compound	system	theory	q_Bader(Zr) for one atom 4.4 Å from the defect center [e]	q_Bader(Zr) for one atom 4.6 Å from the defect center [e]	q_Bader(Zr) for one atom 5.3 Å from the defect center [e]
m-ZrO2	pair made of substitutional Ge on the Zr site and substitutional Hf on the Zr site, q = 0	DFT-r2SCAN	2.67	2.66	2.67